- ZrVPb (I4/mmm): HSE06 C33 193.7 GPa, C44 64.04 GPa, Poisson's ratio νH in the Hill approximation 0.330